Ga<sub>2</sub>Cu<sub>2</sub>Ca<sub>2</sub>Ba<sub>2</sub>O<sub>6</sub>SeS [Pmma, orthorhombic] by HSE06+D3 → formation enthalpy -2.18 eV atom⁻¹
Ca3LaN3 [P63/mmc] by DFT (r2SCAN) → formation enthalpy -1.04 eV atom⁻¹
BeSiAs2 [Pna21] by DFT (r2SCAN) → formation enthalpy -0.28 eV atom⁻¹
Cu<sub>2</sub>MgCaP<sub>2</sub> [P-3m1, trigonal] by r2SCAN+rVV10 → formation enthalpy -0.75 eV atom⁻¹
Al<sub>15</sub>Ga<sub>16</sub>Ge<sub>2</sub>As<sub>31</sub> [R3m, rhombohedral] by r2SCANh → formation enthalpy -0.53 eV atom⁻¹
PbY7N7 [P4/mmm] by DFT (r2SCAN) → formation enthalpy -1.76 eV atom⁻¹
Hf<sub>2</sub>HgGeTe<sub>2</sub> [P6<sub>3</sub>/mmc, hexagonal] by r2SCAN+rVV10 → formation enthalpy -0.70 eV atom⁻¹
LaCuAl3 [P21/m] by DFT (r2SCAN) → formation enthalpy -0.48 eV atom⁻¹
ZnHg<sub>2</sub>Te<sub>3</sub> [Cc, monoclinic] by HSE06+D3 → formation enthalpy -0.30 eV atom⁻¹
Sn<sub>2</sub>Ru<sub>10</sub>Ti<sub>5</sub>Si<sub>3</sub> [C2/m, monoclinic] by r2SCAN+rVV10 → formation enthalpy -0.83 eV atom⁻¹
Mo2Ni21B7 [Fm-3m] by DFT (r2SCAN) → formation enthalpy -0.16 eV atom⁻¹
Ti4Co4SnSb3 [P-43m] by DFT (r2SCAN) → formation enthalpy -0.55 eV atom⁻¹
Ga<sub>2</sub>ZnCl<sub>4</sub> [P2<sub>1</sub>/c, monoclinic] by r2SCAN+rVV10 → formation enthalpy -1.03 eV atom⁻¹
Rb5Al13O22 [R3] by r2SCAN+rVV10 → formation enthalpy -3.05 eV atom⁻¹
NdNiSi2 [Cmcm] by DFT (r2SCAN) → formation enthalpy -0.85 eV atom⁻¹
Li2Te2O5 [P21/c] by DFT (r2SCAN) → formation enthalpy -1.54 eV atom⁻¹
Hf3NiPt2 [Cmcm] by DFT (r2SCAN) → formation enthalpy -0.96 eV atom⁻¹
BaHfSi3O9 [P-6c2] by DFT (r2SCAN) → formation enthalpy -3.31 eV atom⁻¹
Al<sub>7</sub>Ir<sub>4</sub>Ru<sub>8</sub>Cs<sub>2</sub>Ge<sub>3</sub>Si<sub>2</sub> [I4/mmm, tetragonal] by r2SCAN+rVV10 → formation enthalpy -0.62 eV atom⁻¹
MnScTi2O6 [R3] by DFT (r2SCAN) → formation enthalpy -3.13 eV atom⁻¹
InCa<sub>4</sub>TlLi<sub>2</sub>O<sub>8</sub> [P2, monoclinic] by r2SCAN+rVV10 → formation enthalpy -2.45 eV atom⁻¹
AlZnCd<sub>2</sub>MgLiS<sub>6</sub> [P1, triclinic] by r2SCAN+rVV10 → formation enthalpy -1.18 eV atom⁻¹
Hf8Si5P4S [Cmcm] by DFT (r2SCAN) → formation enthalpy -1.07 eV atom⁻¹
Pa<sub>2</sub>ThKO<sub>3</sub>N<sub>3</sub> [C2/m, monoclinic] by r2SCAN+rVV10 → formation enthalpy -2.65 eV atom⁻¹